Calculated properties

r2SCAN run on cubic SrY3GaS3 (Pm-3m), (100)-oriented surface (remark: on the Y2GaS side of (100), N next to Y, H to Ga and Y) finished: NH3 dissociation barrier starting from the gas-phase molecule at the r2SCAN level = 0.18 eV, DFT-r2SCAN reaction barrier for NH3 dissociation from the adsorbed molecular precursor = 1.11 eV, r²SCAN transition state energy for dissociative chemisorption of NH3 = 0.18 eV, r2SCAN dissociative adsorption energy of NH3 (adjacent fragments) = -0.57 eV
r2SCAN run on orthorhombic Nd4SnBiON (Pmn21), (010)-oriented surface (remark: on (010), with the saddle 0.35 eV below the gas) finished: NH3 dissociation barrier starting from the gas-phase molecule at the r2SCAN level = 0.00 eV
r2SCAN run on rhombohedral YTa3C4 (R-3m), (01-18)-oriented surface (remark: on (01−18), with the saddle 0.27 eV below the gas) finished: NH3 dissociation barrier starting from the gas-phase molecule at the r2SCAN level = 0.00 eV
r2SCAN run on ThAu2Al2 (P4/nmm), (112) surface (remark: on (112), with the saddle 0.26 eV below the gas) finished: NH3 dissociation barrier starting from the gas-phase molecule at the r2SCAN level = 0.00 eV